First-principles data

| formula | symmetry | theory | result |
|---|---|---|---|
| CuAgSi | P-6m2 | DFT-HSE06 | N(E) within ~0.2 eV of EF 0.227 states/eV per atom; average vF 9.722 10⁵ m/s; VRH shear modulus G 16.28 GPa; E_Hill 46.46 GPa; second-order elastic constant C11 178.3 GPa; second-order elastic constant C12 93.43 GPa |
| V2Nb2C3 | R3m | r2SCAN+rVV10+SOC | N(E) within ~0.2 eV of EF 0.547 states/eV per atom |
| Pt2Ta5 | I4/mmm | DFT-HSE06 | N(E) within ~0.2 eV of EF 0.642 states/eV per atom |
| CsRb3K2As2 | P3m1 | DFT-PBEsol | N(E) within ~0.2 eV of EF 0.507 states/eV per atom; VRH shear modulus G 6.26 GPa; E_Hill 16.14 GPa; second-order elastic constant C11 22.13 GPa; second-order elastic constant C12 10.65 GPa; second-order elastic constant C13 6.07 GPa |